Computed values

When the (100) facet of Cu3Pt (I4/mmm) (7.4 Å thick layer) is calculated with rev-vdW-DF2, the work function is 5.15 eV.